Calculated properties

Co2PdAl3 in P4/mmm, (110) surface, 5.9 Å film by r²SCAN+rVV10 => density of states within about 0.2 eV of the Fermi level 0.426 states/eV per atom, spin polarisation near the Fermi level 5.88 %, largest spin moment on one atom 1.145 μB
In5Rh6La in Cmmm, (010) surface plane, d_slab = 13.6 Å by DFT-r2SCAN => density of states within about 0.2 eV of the Fermi level 0.512 states/eV per atom
CrNbTe5 in P21/m, (001) surface plane, d_slab = 20.1 Å by DFT-PBEsol => density of states within about 0.2 eV of the Fermi level 0.315 states/eV per atom, spin polarisation near the Fermi level 45.36 %, largest spin moment on one atom 2.965 μB
In2CuPd3 in P4/mmm, (101) surface plane, d_slab = 9.2 Å by DFT-PBEsol => density of states within about 0.2 eV of the Fermi level 0.436 states/eV per atom